First-principles data

* Ge-O bond breaking by H3PO4(aq) in GeO2 modeled as a Ge(OH)3-OGe(OH)3 cluster, associative pathway, 3 additional explicit waters, etchant concentration 1 mol/L: ωB97M-V/C-PCM//B3LYP-D4 (remark: this method missed its lab check) product-complex free energy at 25 °C, referenced to the free reactants 13.4 kJ/mol
* Cu (Fm-3m, No. 225), substitutional Zn-Cl pair (both on Cu sites), d = 5.13 Å vs 5.05 Å on the ideal lattice, 1 host neighbor in common, 108-site cell: RPBE on rescaled r2SCAN geometries (remark: the same calculation in r2SCAN missed its lab check on indium's pairs in Cu and Ag) E_bind (> 0 attractive, < 0 repulsive) 0.011 eV
* amorphous In-Ga-Zn-O (In:Ga:Zn = 3:1:1), O atom (neighbours In at 2.08 Å (which has 5 O), In at 2.22 Å (6 O), In at 2.44 Å (5 O), In at 2.52 Å (5 O); 3.9 Å from the defect) at an O vacancy holding two H (charge 0; as two H on metals; the missing O was bonded to 3 In and 1 Zn; nearest metals In at 2.1 Å, In at 2.1 Å, Zn at 2.3 Å, In at 2.5 Å and Zn at 2.9 Å): LAK on r2SCAN geometries (remark: such values missed their lab check; a learned potential made the glass) ¹⁷O NMR quadrupolar coupling parameter C_Q -3.20 MHz, η (EFG) 0.48
* ZnO (P63mc) with Mo on 6.25% of the Zn sites (2.6×10²¹ cm⁻³), periodic array of neutral dopants, at the undoped r2SCAN lattice, site symmetry m, no spin-orbit coupling: LAK on r2SCAN geometries (remark: not checked against measurements; another form is close in energy, and other methods may prefer it) dopant-induced VB edge shift (host-core reference) -0.036 eV, remaining spectral weight at the top of the valence band 67 %, Mo character of the VBM 0.4 %, valence-band-edge spin splitting ΔEv (minority − majority) 0.013 eV, doping-induced conduction band edge shift (aligned at the host cores) -0.052 eV, spectral weight retained by the conduction band edge 75 %